At the DFT-PBEsol level, LaCdInGaAl4 [P4mm] (remark: doubtful: the cell and its end members may not have kept one structure) shows a mixing energy relative to LaCdGa2Al4 and LaCdIn2Al4 in the P4/mmm structure of 3.136 meV per atom.